Calculated properties

When Ti(OH)3-NH2(aq) (before any attack on the bond shown by the dash, its lowest tautomer has a proton moved) is calculated with B3LYP-D4/C-PCM, the Ti–N(leaving group) distance is 2.144 Å.

We ran RPBE//rev-vdW-DF2 on the elementary step cyclo[CH2CH2CH2CH2CH2]* → cyclo[CH2CH2CH2CH2CH]* + H* on the Co/Si-terminated CoSi(100) surface (remark: not checked against measurements) and found that its ΔEr (each adsorbed species calculated separately) is 0.45 eV.

We ran harmonic transition-state theory on optB88-vdW//rev-vdW-DF2 on the surface reaction CHCHCO* + O* ⟶ CCHCO* + OH* on the Ni(111) slab (remark: the same calculation in rev-vdW-DF2 missed its lab check on barriers) and found that its log10 of the forward rate constant in s⁻¹ at 200 °C, per site at unit coverages is -0.5, its log10 of the forward rate constant in s⁻¹ at 300 °C, per site at unit coverages is 1.9, its log10 of the forward rate constant in s⁻¹ at 400 °C, per site at unit coverages is 3.6 and its log10 of the reverse rate constant in s⁻¹ at 300 °C, per site at unit coverages is 4.4.

When the reaction O-H* + Si(OEt)4 → O-Si(OEt)3* + EtOH (first ligand exchange) on OH-terminated amorphous InGaZnO4 (6.9 OH/nm²) (1.16 nm² slab cell) is calculated with r2SCAN+rVV10 (remark: not checked against measurements; a more strongly bound state lies off this path; one patch of a glass that a learned potential made), the pre-reaction adsorption energy, negative when bound is -1.29 eV.

We ran DD-RSH-CAM on Pd_Hf in baddeleyite-type HfO2 (remark: less sure for a partly filled d or f shell) and found that its (0/-) charge transition level above the VBM is 2.68 eV, its (0/-) charge transition level below the CBM is 4.10 eV, its (-/2-) charge transition level above the VBM is 3.09 eV, its (-/2-) charge transition level below the CBM is 3.69 eV, its (2-/3-) charge transition level above the VBM is 4.89 eV and its (2-/3-) charge transition level below the CBM is 1.90 eV.

We ran PBEsol on r2SCAN+rVV10 geometries on a w-AlN(0001) capacitor with SrO-terminated SrIrO3(001) electrodes under short-circuit boundary conditions (8 cation layers thick, cubic perovskite SrIrO3 strained to match the film, single domain with abrupt interfaces) (remark: not checked against measurements; an electrode reconstructed; carriers spilled into the film in r2SCAN+rVV10, so barriers and fields reflect a pinned band edge, not the interface) and found that its out-of-plane electric field in the film (negative when opposite to the polarization) is -16.0 MV/cm.

When an interstitial O2 molecule in amorphous In-Ga-Zn oxide (In:Ga:Zn = 4:2:3) is calculated with DFT (r2SCAN) (remark: a learned potential made the glass; not checked against measurements, and a related check on crystals missed), the standard deviation over sites beside voids of the effective correlation energy U is 0.17 eV.

We ran a mean-field microkinetic model on optB88-vdW//rev-vdW-DF2 (worse than guessing on published processes) on thermal ALD growth of Rh on Rh(111) from alternating pulses of [Rh(Me-amd)(CO)2] and CH3CH2OH (doses: 10 Pa for 2 s then 100 Pa for 10 s, with 5 s purges, Me-amd: N,N'-dimethylacetamidinate) (remark: this model missed its lab check; the model has no sink for the precursor's carbon, so any that stays limits growth; no growth of Rh, with solid C favoured; that may be false, as this functional puts deposition too far uphill) and found that its net GPC (Rh, 100 °C) is 0.011 atoms/nm² and its net GPC (Rh, 200 °C) is 0.035 atoms/nm².

We ran PBEsol ΔSCF on r2SCAN+rVV10 geometries on a Hf atom (in C7H10HfN; bonded to N and 6 C, and to 2 O of the surface) of the adsorbed product of the step O-Hf(C5H5)(NMe2)2* → O-Hf(C5H5)(NMeCH2)* + HNMe2 (earlier: HfCp(NMe2)3 binds at O-H and loses NMe2 as HNMe2) on α-cristobalite SiO2(101) with 4.9 single silanols per nm² (coverage 0.61 per nm²) (remark: its lab check passed, but had no case like this; its calibration, in a metal, may not carry over; the product may have lower forms; less sure for a transition metal in a compound) and found that its hafnium 4f7/2 ionisation energy referred to the adsorbate-free surface's vacuum level after calibration against a single measured line is 20.82 eV.

We ran HISS on defect complex V_O + 2 H near the heterointerface of an amorphous Al2O3 film on amorphous In3GaZn2O8 (5.2 Å from interface 1 on the amorphous Al2O3 side) (remark: one site in one model; a nearby site is lower; a lower state of another sort isn't counted; a lower structure may be missing; the passivant doesn't stay bonded at the defect; not checked against measurements) and found that its binding energy of 2 H relative to free atoms (positive = bound), with the Fermi level at the valence band maximum of amorphous In3GaZn2O8 is 9.84 eV and its E_bind(2 H) referenced to free atoms, positive for binding, at EF = midgap of a-In3GaZn2O8 is 6.66 eV.

We ran PBE0-D3(BJ)//ωB97X-D3(BJ) on the gas-phase dissociative ionization e⁻ + SnMe3(CH2tBu) → SnMe3 + CH2tBu⁺ (rearranged) + 2 e⁻ (remark: not checked against measurements) and found that its thermochemical threshold at 0 K is 9.19 eV.

When the reaction Ru(EtCp)2* → Ru(EtCp)* + (EtCp)* on Ru(0001) precovered with 5.0 H per nm² (simulation cell of 1.59 nm² in the surface plane) is calculated with r2SCAN+rVV10//rev-vdW-DF2 (remark: the same calculation in rev-vdW-DF2 missed its lab check on clean surfaces' barriers; the search may have missed a lower arrangement of the layer; a lower path, on which other bonds change too, may exist; the path may rise further; only an estimate, as no saddle converged), the forward barrier Ea,fwd, referenced to the adsorbed reactant is 1.81 eV and the transition-state energy referenced to the vapor-phase reactant is 0.01 eV.

When an isolated neutral O–Ta atom pair (lowest electronic state obtained, classical binary collision, repulsive part of the potential only, oxygen on tantalum at rest, incident energy in the lab frame) is calculated with scalar-relativistic r2SCAN (remark: not checked against measurements), the Sn(E = 109 eV) is 43.8 eV Å², the Sn(E = 327 eV) is 83.5 eV Å², the Sn(E = 1088 eV) is 147 eV Å² and the Sn(E = 3265 eV) is 215 eV Å².

When V_Zr^0 in ZrB2 (P6/mmm, #191) is calculated with DFT (r2SCAN) (remark: not checked against measurements; may not be converged with the cell's size), the formation energy with μ_Zr = E_bulk(Zr) is 5.22 eV.

When Si–O bond rupture in the Si(NH2)3-OSiH3 cluster model of silicon oxynitride on reaction with H2O in aqueous medium (in neat water with 3 additional explicit waters, associative route) is calculated with ωB97M-V/SMD//B3LYP-D4 (remark: this method missed its lab check; in ωB97M-V/SMD it lies below a neighboring minimum, so is no barrier from that side), the TS2 free energy vs. free reactants (2 H transfers, 25 °C) is 68.8 kJ/mol.

We ran DFT (r2SCAN) on SiGe:In (F-43m, [In] = 1.5×10²¹ cm⁻³, 6.25% of the Si sublattice) (long-range-ordered alloy, periodic impurities in the neutral charge state, lattice vectors from r2SCAN before doping, defect point group -43m) (remark: not checked against measurements) and found that its mean In nearest-neighbour bond length is 2.552 Å, its In off-center displacement is 0.00 Å and its mean nearest-neighbour distance at the substitution site in the pristine host is 2.402 Å.

We ran hybrid DFT (HSE06) on interstitial N in wurtzite GaN (P63mc) (charge 0, spin 1/2, about Cs symmetry, nucleus: N with 1 N at 1.34 Å and 2 Ga at 1.89 Å, part of the defect, 1.34 Å from the atom with the most spin) and found that its smallest-magnitude principal value of the ¹⁴N hyperfine tensor is -8.97 MHz, its ¹⁴N principal hyperfine coupling constant (middle by magnitude) is -9.31 MHz, its ¹⁴N HFC tensor principal value of greatest magnitude is 26.7 MHz and its core-polarization contribution to the ¹⁴N isotropic hyperfine coupling constant is -11.0 MHz.

We ran HISS on amorphous indium gallium zinc oxide (In:Ga:Zn = 4:1:1 in atomic ratio) with interstitial hydrogen (sample #5 (174 atoms), Fermi level at the CBM, relative to ½H2) (remark: a learned potential made the glass; not checked against measurements; includes a lasting rearrangement of the glass) and found that its most-stable-site formation energy (charge -1, OH plus two adjacent trapped electrons) is 0.36 eV.

We ran r2SCAN-D4/SMD//B3LYP-D4 with 12 explicit outer waters on the aqueous equilibrium [Mn(NH3)2(H2O)4]²⁺ ⇌ [Mn(NH3)2(OH)(H2O)3]⁺ + H⁺ (remark: the same calculation in ωB97M-V/SMD missed its lab check; the method's mean absolute error on like measurements is 2.6 log units) and found that its pKa value at 25 °C is 5.5.

We ran DFT (r2SCAN) on slip by [1-10] on (001) in NbAs (I41md) (between atomic planes 1.97 Å apart) and found that its modulus of the Burgers vector for this slip is 4.891 Å.

When the reaction Al(NMe2)3* → Al vacancy + Al(NMe2)3(g) at a top Al atom (originally bonded to 3 F and 3 O) on F-terminated α-Al2O3(0001) (10.2 F/nm²) (with surface reconstruction, 1.37 nm² surface cell) is calculated with HSE06-D3(BJ)//r2SCAN+rVV10 (remark: not checked against measurements; a state may be metastable; the starting site has a lower form; the surface has many rebuilt forms, and lower ones may exist), the energy cost of releasing the etch product from the surface into the gas phase is 5.94 eV.

When the gas-phase dissociative ionization e⁻ + ScMe → Sc⁺ + CH3 + 2 e⁻ is calculated with CCSD(T)//ωB97X-D3(BJ) (remark: not checked against measurements), the thermochemical threshold at 0 K is 8.91 eV.

When Br adsorbed on clean Ge(100)-p(2×2) with tilted dimers, 12.5 atoms/nm² (lateral cell area of 1.28 nm²) is calculated with r2SCAN+rVV10 (remark: a rebuilt layer, which a real surface needn't reach; this method missed its lab check on level shifts), the change in vacuum level on surface modification, aligned to the potential in the slab interior is 1.27 eV.

We ran PBEsol + dilute-defect thermodynamics on Al on Rh's site in RhAl (Pm-3m) (remark: not checked against measurements) and found that its E_f^eff (300 °C, stoichiometric) is 3.09 eV, its Arrhenius formation energy at 300 °C in Al-rich material (0.2 at.% excess Al) is 1.23 eV and its Arrhenius formation energy at 300 °C in Rh-rich material (0.2 at.% excess Rh) is 5.01 eV.

When an O vacancy near the interface of amorphous Al2O3 on amorphous InGaZnO4 (5.1 Å into the amorphous InGaZnO4 from interface 1, at a site bonded to 2 Ga + 2 Zn) is calculated with hybrid DFT (HSE06) (remark: one site in one model; this method missed its lab check), the isotropic part of the 69Ga hyperfine tensor at the atom with the largest spin, charge state +1 is 1660.1 MHz.

We ran hybrid DFT (HSE06) on Ti on Sn's site in rutile SnO2 (P42/mnm) and found that its nearest-neighbor Ti-O distance (charge state +2) is 1.83 Å and its Ti off-site displacement, q = +2 is 0.32 Å.

When an O atom (bonded to 1 W at 1.74 Å and 1 Ga at 2.01 Å with an angle of 140°; bonded to the added W; 6.1 Å into the amorphous InGaZnO4 from the interface) at W on Ga's site with added H (charge +4; 5.9 Å into the amorphous InGaZnO4 from the interface) in a stack of atomistic model 2 of the all-amorphous SiO2-on-InGaZnO4 stack is calculated with HSE06 ΔSCF (remark: atoms' shifts narrowly missed their lab check; one small model of the interface; includes a wider rearrangement of the stack), the ΔBE (O 1s, same atom, with defect minus without) is 1.24 eV.

We ran harmonic transition-state theory on r2SCAN+rVV10//rev-vdW-DF2 on the breakdown of surface-bound SiH2CH3 to adsorbed CH3 and SiH2 fragments on (010)-oriented ScSi (Sc/Si surface termination, unit cell edges c < a < b) (remark: the same calculation in rev-vdW-DF2 missed its lab check on barriers; the program warned about an electronic state) and found that its log10 of the rate constant of the forward reaction in s⁻¹ at 200 °C is 5.2, its log10 of the rate constant of the forward reaction in s⁻¹ at 300 °C is 6.3, its log10 of the rate constant of the forward reaction in s⁻¹ at 400 °C is 7.1 and its log10 of the reverse rate constant in s⁻¹ at 300 °C, per site at unit coverages is 5.7.

We ran PBE0-D3(BJ)//ωB97X-D3(BJ) on the gas-phase dissociative electron attachment e⁻ + AlH2Me → AlHMe⁻ + H (remark: not checked against measurements) and found that its thermochemical threshold at 0 K is 2.56 eV.

We ran r2SCAN-D4/SMD//B3LYP-D4 on the aqueous cleavage of the Si-Si bond of Si(SiH3)2F-SiH3 (a cluster model of silicon) by HF (3 further explicit waters, etchant at 1 mol/L, associative path) (remark: this method missed its lab check; the vibrations don't confirm a saddle) and found that its ΔG‡ measured from the separated reactants at 25 °C (TS2: Si–Si scission and H transfer) is 90.1 kJ/mol.

When Mg_Al–H_i in wurtzite AlN (charge 0, atom: N with 1 H at 1.03 Å, 3 Al at 1.95 to 1.96 Å and 1 Mg at 2.13 Å, 1.0 Å from the defect) is calculated with r2SCAN ΔSCF (remark: such values missed their lab check), the N 1s core-level binding energy shift from the defect-free crystal is 1.58 eV, the N 1s initial-state CLS vs. defect-free bulk is 1.31 eV and the screening contribution to the N 1s binding-energy shift with respect to the pristine crystal is 0.27 eV.

When Mo(C6H6)2 adsorbed on a full inhibitor layer of acetylacetone (enol) (bound by Hacac → C5H7O2* + ½ H2; 3.4 per nm²) on bare TiN(100) slab (lateral cell area: 1.78 nm²) is calculated with r2SCAN+rVV10 (remark: its electronic state is in doubt), the min. d(H···H) between adsorbate and inhibitor is 2.20 Å, the elevation of the precursor's Mo above the highest non-hydrogen atom of the undisturbed layer is 3.7 Å and the Bader charge of the adsorbate is 0.00 e.